Simulation summary

| crystal | space group | system | functional | remark | mean density of states in a window of roughly ±0.2 eV centred on EF [states/eV per atom] |
|---|---|---|---|---|---|
| η-AuSn4 | Ccce | (100) surface, film thickness 9.8 Å | DFT-r2SCAN | doubtful: the k-mesh, or the interpolation on it, may be too coarse | 0.432 |